Computed values

1. orthorhombic Rb2K2Au4SeS3 (space group No. 44): r²SCAN E_f -0.88 eV per atom
2. AgCu2SbTe4 (space group I-42m): rev-vdW-DF2 E_f 0.04 eV per atom
3. rhombohedral Cd3Zn2S4Te (space group No. 160): TM (remark: doubtful: it includes the strain energy of another functional's geometry) E_f -0.56 eV per atom
4. tetragonal Ag2WSe4 (space group No. 121): LDA E_f -0.14 eV per atom
5. monoclinic Ni4CuAgAl6 (space group No. 12): SOGGA E_f -0.48 eV per atom
6. SnPt3S4Se2Te2 (space group Cm): rVV10 E_f -0.37 eV per atom
7. monoclinic Ga2CrN3 (space group No. 12): PBEsol E_f -0.24 eV per atom
8. orthorhombic FrPdH2 (space group No. 63): PBEsol E_f -0.28 eV per atom